First-principles data

Within r2SCAN+rVV10, Ag2 Al1 In1 Te4 (I-4) is found to have a heat of formation of -0.4 eV atom⁻¹.